Simulation summary

With HSE06, we obtain for AlInO6ScY (space group R3, No. 146) (ε_[1-100] = -1.5%, uniaxial) a computed bandgap energy of 5.34 eV.